[PBE+D3(BJ)] Nb2S3Te (Pmn21), neutral Nb vacancy (5-fold site), 24-atom cell, from the pure elements: defect formation enthalpy ΔH_f = 4.15 eV
[r2SCAN] Al₃Cu₂Ni (#10), neutral Al vacancy (next to 4 Cu and 4 Ni), 24-atom cell, chemical potentials of the pure elements: defect formation enthalpy ΔH_f = 1.66 eV
[LDA] BiSbSnTe₄ (#12), neutral Sn vacancy, 42-atom cell, chemical potentials of the pure elements (remark: doubtful: it includes the strain energy of another functional's geometry): defect formation enthalpy ΔH_f = 1.60 eV
[PBE] Al₃BGa₂N₆ (#157), neutral antisite Al on the Ga sublattice, 36-atom cell, chemical potentials of the pure elements (remark: doubtful: it includes the strain energy of another functional's geometry): defect formation enthalpy ΔH_f = -1.87 eV
[PBE] Al₄TaTi (#38), neutral Ta vacancy, 36-atom cell, chemical potentials of the pure elements (remark: doubtful: it includes the strain energy of another functional's geometry): defect formation enthalpy ΔH_f = 0.94 eV
[AM05] Ag₂BiO₃ (#7), neutral native O interstitial, 24-atom cell, chemical potentials of the pure elements (remark: doubtful: it includes the strain energy of another functional's geometry): defect formation enthalpy ΔH_f = 0.99 eV
[SevenNet-l3i5 (machine-learned potential)] HfTiSSe3 (P3m1), neutral S vacancy, 24-atom cell, from the pure elements (remark: doubtful: it includes the strain energy of another functional's geometry): defect formation enthalpy ΔH_f = 3.36 eV
[SCAN] Hf₃O₈Zr (#111), neutral Hf vacancy (site 2 of 2), 24-atom cell, chemical potentials of the pure elements (remark: doubtful: it includes the strain energy of another functional's geometry): defect formation enthalpy ΔH_f = 16.82 eV
[SevenNet-0 (machine-learned potential)] Ge₃Mg₈Si (#221), neutral antisite Si on the Ge sublattice, 24-atom cell, chemical potentials of the pure elements: defect formation enthalpy ΔH_f = 0.52 eV
[PBEsol] θ-Al₂Cu (#140), neutral Al vacancy, 24-atom cell, Cu-rich growth conditions: defect formation enthalpy ΔH_f = 1.19 eV
[PET-OMAD-S (machine-learned potential)] TiHfCN (R-3m), neutral C interstitial, 32-atom cell, from the pure elements: defect formation enthalpy ΔH_f = 4.63 eV
[PET-OMat-S (machine-learned potential)] MoNbSe₄ (#187), neutral Se vacancy (next to 3 Mo), 24-atom cell, chemical potentials of the pure elements (remark: doubtful: it includes the strain energy of another functional's geometry): defect formation enthalpy ΔH_f = 3.08 eV
[PBEsol] Ge₇SeTe₆ (#146), neutral antisite Se on the Te sublattice (site 1 of 2), 28-atom cell, chemical potentials of the pure elements: defect formation enthalpy ΔH_f = -0.27 eV
[LDA] Al₅Zn₂ (#12), neutral native Zn interstitial, 35-atom cell, Zn-rich growth conditions (remark: doubtful: it includes the strain energy of another functional's geometry): defect formation enthalpy ΔH_f = 0.66 eV
[PBE] Ag₃As (#194), neutral As vacancy, 24-atom cell, Ag-rich growth conditions: defect formation enthalpy ΔH_f = 0.77 eV
[optB86b-vdW] Hf₂Se₆Zr (#148), neutral native Zr interstitial, 36-atom cell, chemical potentials of the pure elements (remark: doubtful: it includes the strain energy of another functional's geometry): defect formation enthalpy ΔH_f = -1.29 eV